MgTi4O8 (R-3m), -1.6% biaxial strain in the (0001) plane by GGA-PBEsol -> calculated band gap 0.00 eV
MgZnSi2N4 (Pc), +1.8% shear strain between [010] and [001] by HSE06@PBE -> calculated band gap 4.77 eV
MgCd4O5 (Cm), +2% uniaxial strain along [010] by HSE03 -> calculated band gap 1.32 eV
CaLa2SnO6 (R-3) by GGA-PBE -> calculated band gap 3.83 eV